We ran a constant relaxation time in r2SCAN with spin-orbit coupling on La4AsP3 [Pm-3m] (temperature: 300) and found that its undoped Seebeck coefficient at 300 K is -91 uV/K.
We ran a constant relaxation time in PBEsol with spin-orbit coupling on BiCaTbTe [#123] (temperature: 300) and found that its undoped Seebeck coefficient at 300 K is -7 uV/K.